Formula & Symmetry & Case & Method & Remark & Work function [eV] & expt. \\
\hline
Ti3Nb2Ru5 & P4/mmm & (101) surface, 12.0 Å film & r²SCAN & - & 3.65 & - \\
monoclinic Hf1 Se2 Ta1 Te2 & P2/m & two-dimensional (2D) nanosheet, 1L & HSEsol & doubtful & 4.68 & - \\
Ag2 Ga2 Mg1 Sr1 & - & (101̄0)-oriented slab, approx. thickness 12 Å, Zn instead of the outermost Ag & r²SCAN & doubtful & 4.20 & - \\
cubic Fe1 Pd1 Rh1 Zn1 & F4̄3m & (110) slab, 6.3 Å slab & HISS & - & 4.42 & - \\
hexagonal Mo1 Nb1 Si1 & P6̄2m & (101̄0) slab, 6.0 Å slab & GGA-PBEsol & - & 4.47 & - \\
trigonal Ba2 Pd1 Sn6 & P3̄m1 & (101̄0) slab, 5.9 Å slab & HSE12s & - & 3.22 & - \\
rhombohedral Cu1 Ni1 Si1 Sr1 & R3m & (112̄0) slab, 4.0 Å slab & HSE & - & 3.11 & - \\
TaB & Cmcm & (100) surface, 4.9 Å film & r²SCAN & - & 4.18 & TaB (Cmcm): work function = 2.9 eV \\
monoclinic Au2 Ni1 & C2/m & (001) slab, 6.7 Å slab & r²SCAN & - & 4.95 & - \\
TiWSi & Pnma & (100) surface, 10.0 Å film & vdW-DF-cx & - & 3.53 & - \\
In3 Ti4 & - & (0001)-oriented slab, approximately 12 Å in thickness, {0001}-oriented in the parent hexagonal frame, gallium in place of the outermost indium & GGA-PBEsol & - & 4.12 & - \\
TiMnFeCo & F-43m & (110) surface, 4.0 Å film & r²SCAN & doubtful & 4.54 & - \\
tetragonal Ge6 Ir4 Y1 & I4̄2m & (100) slab, 9.9 Å slab & GGA-PBEsol & - & 4.71 & - \\
tetragonal Ag1 Au1 Mn1 & I4mm & (110) slab, 11.8 Å slab & HSE & - & 4.35 & - \\
MnAsS4 & - & Sn substituting for As in a sheet, 1 in 6 & LDA & - & 5.67 & - \\
rhombohedral Fe3 Ni1 & R3̄m & (0001) slab, 5.7 Å slab & r2SCAN+rVV10 & - & 4.08 & - \\